Simulation summary

1. bare amorphous HfO2, reaction BuSH → SBu* + H* (by S-H scission; BuSH = butanethiol), 1.19 nm² cell, gas at 10 Pa: transition-state theory on HSE06-D3(BJ)//r2SCAN+rVV10 (remark: r2SCAN+rVV10 missed its lab check on sticking probabilities; no saddle was found; one patch of a glass that a learned potential made) lg(rf / s⁻¹) per site, reverse reaction excluded, T = 250 °C 4.4
2. isolated Ca⁰–Ni⁰ atom pair, lowest state found, referenced to the free atoms: scalar-relativistic MP2 (remark: not checked against measurements) two-body interaction energy at 0.2 Å separation 10464.4 eV, two-body interaction energy at 0.25 Å separation 6436.7 eV, two-body interaction energy at 0.3 Å separation 4126.9 eV, two-body interaction energy at 0.35 Å separation 2773.4 eV, two-body interaction energy at 0.4 Å separation 1952.6 eV, two-body interaction energy at 0.45 Å separation 1426.4 eV
3. clean (100) surface of TiN, reaction MoO2Cl2 → MoO2Cl2* (between the inhibitors) at a full inhibitor layer of benzotriazole (bound by benzotriazole → C6H4N3* + ½ H2; 5.0 per nm²), less one molecule per cell,, supercell area of 1.78 nm²: optB88-vdW//r2SCAN+rVV10 (remark: not checked against measurements; its electronic state is in doubt; the top may be a constrained point on the way into the layer) reaction barrier from the adsorbed state 1.09 eV
4. atomic Si adsorbed on Si-terminated tetragonal MoSi2(112) precovered with 7.3 Si per nm², 1.24 nm² cell: RPBE//rev-vdW-DF2 (remark: the same calculation in rev-vdW-DF2 missed its lab check on clean surfaces; the surface itself rearranges; the layer rearranges into a lower form than its reference; the search may have missed a lower arrangement of the layer) ΔE_form (ref. SiH4(g) and H2(g)) 0.57 eV, adsorption energy relative to that on the clean surface (positive = destabilized) 0.55 eV
5. Ta atom at the [1-210]-axis symmetric tilt grain boundary on the (10-12) plane of hcp Ru, area per solute atom of 0.69 nm²: PBEsol (remark: only its sign in r2SCAN was checked against measurements) Rice-Wang ΔW_sep per solute, most favorable free-surface site on either side of the fracture (< 0 embrittling) 0.09 eV
6. elementary reaction Ta(NH2)Br4* + H* → Ta(NH2)Br3* + HBr* on ε-TaN(10-11) with N termination: harmonic transition-state theory on RPBE//rev-vdW-DF2 (remark: a reactant or product has no intact minimum) log10 kb (s⁻¹ per site, unit coverages) at 300 °C -1.9
7. hydrogen-passivated Si(100)-2×1 surface with a single H on every dimer atom, C atom (in C13H17HfO; bonded to 3 H and C; 3.8 Å above the adsorbate-free surface's top heavy atom) of the adsorbed product of the step Si-H* + Hf(MeCp)2Me(OMe) → Si-Hf(MeCp)2(OMe)* + CH4, surface coverage 0.85 nm⁻²: HSE06 ΔSCF on r2SCAN+rVV10 geometries (remark: not checked against measurements; the product may have lower forms) core-level C 1s binding-energy shift (relative to C bonded to 3 H and C in gaseous Hf(MeCp)2Me(OMe)) -0.29 eV
8. O interstitial in amorphous In-Ga-Zn-O (In:Ga:Zn = 1:3:2), at a site where it rests at charge 0 as a peroxide ion, with O bonded to Ga at 1.96 Å, Zn at 2.13 Å, and O bonded to Ga at 1.94 Å, Ga at 2.19 Å, Fermi level at the conduction band minimum, against ½O2: HSE06 (relaxed in HSE06) (remark: a learned potential made the glass; not checked against measurements, and a related check on crystals missed; one site in one model) formation energy in charge state 0 0.60 eV, formation energy in charge state -1 -0.03 eV, formation energy in charge state -2 -1.55 eV
9. cyclo[C(CH3)CH2CHCHCHCH](ads) on Mo(110): RPBE//rev-vdW-DF2 (remark: the same calculation in rev-vdW-DF2 missed its lab check) ΔE_form (ref. CH4(g) and H2(g)) 7.27 eV
10. indium gallium zinc oxide (space group P2/m, monoclinic), nearest-neighbor Zn(Ga)–Zn(Ga) pair, Ga and Zn ordered in rows, charge 0, spin 1, about C2h symmetry, nucleus: Zn with 5 O at 1.96 to 2.20 Å, 2.04 Å from the atom with the most spin, mean of 4 alike: PBEsol on HSE06 geometries (remark: a mean over unlike nuclei or directions; not a gapped ground state in this method; the isotropic part lacks core polarization) ⁶⁷Zn Fermi contact parameter a -7.81 MHz, ⁶⁷Zn anisotropic hyperfine constant b (A∥ = a + 2b) -1.27 MHz
11. ZrO2 (space group P42/nmc), interstitial Ru: HSE06 (remark: this charge state isn't settled) dNN(Ru–O) at q = +6 1.88 angstrom, dNN(Ru–O) at q = +3 1.98 angstrom, dNN(Ru–O) at q = +2 2.02 angstrom, dNN(Ru–O) at q = 0 2.02 angstrom
12. surface-bound atomic fluorine on palladium (100), F at its most stable site, 1.6 atoms/nm²: r2SCAN+rVV10 on rescaled rev-vdW-DF2 geometries (remark: the same calculation in rev-vdW-DF2 missed its lab check on pure metals) adsorption energy (F taken from gaseous HF minus ½ H2, negative if exothermic) 0.06 eV
13. Y,Gd-codoped polar orthorhombic (Pca2_1) HfO2 with Y on 6.25% and Gd on 6.25% of the cation sites and compensating vacancies on 3.12% of the O sites, stress-free, one Hf28Y2Gd2O62 SQS, monodomain, 1 = long axis, 3 = polarization direction with fluorite as the nonpolar reference: HSE06 (remark: not checked against measurements) second-order elastic constant C44 81 GPa, second-order elastic constant C55 63 GPa, second-order elastic constant C66 103 GPa
14. 3rd TS for Si-O cleavage with HF2⁻(aq) as the etching species and the Si(OH)3-OSiH3 cluster standing in for SiO2, 2 further explicit waters, etchant at 1 mol/L, associative path; at this point: Si-O breaks: ωB97M-V/SMD//B3LYP-D4 Wiberg bond order (WBO) of the silicon–oxygen bond to the leaving group 0.24, intrinsic atomic orbital (IAO) charge on the Si center 1.93 e, leaving O atom charge (IAO) -0.88 e
15. the CsCl-type IrAl(110) / C11b WSi2(110) junction, listed from the bottom up, matched at 11:8 surface cells, strained by up to 1.9%, each crystal's close-packed rows turned from the last one's by 13°: PBEsol (remark: the same calculation in r2SCAN missed its lab check; an idealized interface) work of adhesion Wad of the IrAl (lower)/WSi2 (upper) interface 3.28 J/m²
16. t-phase (P42/nmc) HfO2 with La and Gd dopants on 3.12% and 3.12% of the cation sites and compensating vacancies on 1.56% of the O sublattice, σ = 0, single SQS configuration, Hf30LaGdO63: r2SCAN (remark: not checked against measurements; the tetragonal cell is distorted, and is tetragonal only on average) mean optical dielectric constant 4.69
17. amorphous In-Ga-Zn oxide (In:Ga:Zn = 5:1:6), O atom (bonded to 2 In and 1 Ga; 3.18 Å from the defect) at an O vacancy holding one H (charge -1; as H on metal; the missing O was bonded to 1 In, 1 Ga and 1 Zn; nearest metals In at 1.7 Å, In at 2.0 Å, In at 2.3 Å, Zn at 2.3 Å and Zn at 3.7 Å): r2SCAN (remark: such values missed their lab check; a learned potential made the glass; the structure isn't a minimum in HSE06; metals trap two of the electrons, and in HSE06 such forms are almost never as stable as charge +1) nuclear quadrupole coupling constant C_Q of ¹⁷O 3.79 MHz, quadrupolar asymmetry parameter ηQ 0.49
18. dissociation of adsorbed BBB into B2* and B* on Al-terminated Al3Ta(110): RPBE//rev-vdW-DF2 forward activation barrier from the adsorbed reactant 1.69 eV
19. amorphous GaZnO_x (Ga/Zn = 1/2), Zn atom (bonded to 4 O at 1.91 to 2.07 Å), defect-free quenched configuration #2: r2SCAN with semicore states (remark: such values missed their lab check; a learned potential made the glass) C_Q (e²qQ/h) of ⁶⁷Zn -20.5 MHz
20. metallic rhodium (space group Fm-3m, cubic), carbon diffusing interstitially, p(CH4) = p(H2) = 1 bar, assuming a dilute solution and no compound formation: r2SCAN+rVV10 + harmonic transition-state theory on rescaled r2SCAN geometries and vibrations (remark: the same calculation in r2SCAN missed its lab check on diffusivities) log10 permeability in atoms/(m·s) at 100 °C -19.8, log10 permeability in atoms/(m·s) at 400 °C 1.5, log10 permeability in atoms/(m·s) at 800 °C 11.6
21. NbAs (space group I41md), free-standing 0.59 nm thick (001) film, 4 atomic layers, unlike faces with the top one Nb-terminated, with 8.3 Cl atoms/nm² adsorbed in an ordered layer on the top face: PBEsol + non-self-consistent spin-orbit coupling on rescaled r2SCAN geometries N(EF) per atom of the conductor 0.722 states/(eV atom)
22. AlN (wurtzite), Dy content 8.33% of cation sites, σ = 0, single SQS configuration, Al44Dy4N48: LDA (remark: the same calculation in r2SCAN+rVV10 missed its lab check) ion-clamped dielectric constant perpendicular to c 4.79, optical dielectric constant along the c-axis 4.98
23. bare W(110), surface W atom (bonded to 10 W, and to C of the adsorbate; level with the adsorbate-free surface's top heavy atom) beside reacted SiMe3(NHSiMe3) (split into C5H16NSi2 (on W) and CH3 (on W)), coverage 0.88 per nm²: r2SCAN ΔSCF on r2SCAN+rVV10 geometries (remark: its lab check passed, but had no case like this; other products may be lower) EB(W 4f7/2) (EF = 0, calibrated to one experimental line) 31.16 eV, EB(W 4f7/2) − EB(substrate W 4f7/2) -0.23 eV, ΔBE_initial(W 4f7/2) vs. substrate peak -0.13 eV, relaxation contribution to the W 4f7/2 chemical shift with respect to the substrate peak -0.10 eV
24. SrIrIn2 (space group Cmcm, orthorhombic), after r2SCAN structural relaxation, unit cell with a < c < b: r2SCAN+SOC a-axis ρ₀λ figure of merit in the constant-mean-free-path approximation 13.7 ×10⁻¹⁶ Ω m², ρ₀λ product along b (constant mean free path approximation) 39.9 ×10⁻¹⁶ Ω m², ρλ along the c axis at constant λ 16.1 ×10⁻¹⁶ Ω m², resistivity-mean free path product ρλ in the constant-λ approximation (from the orientationally averaged conductivity) 18.7 ×10⁻¹⁶ Ω m²
25. β-Si3N4 (space group P63/m), interstitial Ta, charge -2, spin 1/2, about C1 symmetry, nucleus: Si with 4 N at 1.78 to 1.83 Å, 2.58 Å from the atom with the most spin: HSE06 (remark: a lower, rearranged state exists; the isotropic part lacks core polarization) ²⁹Si isotropic hf coupling (Axx + Ayy + Azz)/3 15.6 MHz, ²⁹Si anisotropic hyperfine parameter b (with A∥ = a + 2b) -0.67 MHz
26. the gas-phase silylation TiCl4 + Si2Cl6 → Ti(SiCl3)Cl3 + SiCl4: ωB97X-D3(BJ) length of the first reactant's titanium–chlorine bond undergoing reaction 2.16 angstrom, Mayer bond order of the reacting Ti-Cl bond in the first reactant 1.20, Hirshfeld stockholder charge of the first reactant's titanium atom 0.42 e, length of the Si-Si bond of the second reactant that undergoes reaction 2.31 angstrom, Si–Si Mayer BO (reacting bond of reactant 2) 0.90, Hirshfeld atomic charge of Si at the reaction center in reactant 2 0.24 e
27. non-crystalline In–Ga–Zn oxide with [In]:[Ga]:[Zn] = 2:1:2, O atom (bonded to 1 In and 3 Zn; 3.88 Å from the defect) at interstitial H (charge +1; as a hydroxyl; nearest metals Ga at 2.3 Å, Ga at 2.5 Å, Zn at 2.7 Å, Ga at 3.3 Å and In at 3.3 Å): r2SCAN (remark: such values missed their lab check; a learned potential made the glass; includes a lasting rearrangement of the glass) nuclear quadrupole coupling constant C_Q of ¹⁷O -1.67 MHz, quadrupolar asymmetry parameter ηQ 0.59
28. bilayer of WSSe (S-W-Se from the bottom) on MoSSe (Se-Mo-S from the bottom) with its upper layer shifted 1/6 of the cell's long diagonal from AbA AcA stacking, sites lettered from the bottom, anions in capitals, strained to a common lattice, AbA BaB is at 1/3: r2SCAN+rVV10 (remark: not checked against measurements) total energy referenced to the AbA BaB-stacked structure 44.25 meV per unit cell, d_int (distance between the layers' facing atomic planes) 3.435 angstrom, electrostatic potential jump from the vacuum below to the vacuum above -1.0 mV
29. gaseous MoCl2(CO)3⁻, doublet, anion of: tricarbonyldichloromolybdenum: ωB97X-D3(BJ) min ∠C-Mo-Cl 88 deg, largest C–Mo–Cl bond angle 174 deg, Cl–Mo–Cl valence angle 95 deg
30. hexagonal wurtzite Al0.67Sc0.33N with a cation-site Mg fraction of 4.17% and an anion-site O fraction of 4.17%, zero external stress, single Al30Sc16Mg2N46O2 SQS cell, concerted ferroelectric switching via layered hexagonal geometry: r2SCAN (remark: not checked against measurements) ΔEsw (switching barrier) 78.6 meV per formula unit, relative energy of the reversed state (initial state = 0, dopants not redistributed) 5.8 meV per formula unit
31. the gas-phase dissociative ionization e⁻ + GaCl2(OCH2CF3) → GaCl2 + OCH2CF3⁺ (rearranged) + 2 e⁻: ωB97M-V//ωB97X-D3(BJ) (remark: not checked against measurements) thermochemical threshold at 0 K 11.54 eV
32. Al (space group Fm-3m), free-standing 1.15 nm thick (111) film, 5 atomic layers, with 7.3 O atoms/nm² adsorbed in an ordered layer on the top face, 300 K, current along [10-1]: RPBE on rescaled r2SCAN geometries (remark: not checked against measurements) G_ball/W (ΔEF = -0.2 eV) 12.7 G₀/nm, G_ball/W (ΔEF = -0.1 eV) 12.7 G₀/nm, G_ball/W (ΔEF = +0.1 eV) 13.3 G₀/nm, G_ball/W (ΔEF = +0.2 eV) 13.4 G₀/nm